DFT results

## α-cristobalite SiO2(101) slab bearing 4.9 single silanols (≡Si-OH) per square nanometer of surface, band of the O-H stretch of hydrogen-bonded OH bonded to Si (one mode per cell) at the reacting site before the step Zn-O-H* + HfCl4 → Zn-O-HfCl3* + HCl (earlier: ZnMe2 binds at O-H and loses Me as CH4, then H2O replaces the grafted group's Me with OH, releasing CH4), 1.6 nm² cell
PBEsol results
remark: such values missed their lab check in r2SCAN+rVV10
harmonic frequency: 2626 1/cm